monoclinic CuNOF4 [Cc, #9] by HSEsol -> theoretical minimum direct band gap 4.07 eV, mass density 3.13 g/cm^3, energy relative to the most stable decomposition products 69 meV per atom
tetragonal ZrSnO4 [I41md, #109] by DFT-HSE06 -> theoretical minimum direct band gap 4.05 eV, theoretical energy gap including spin-orbit interaction 4.05 eV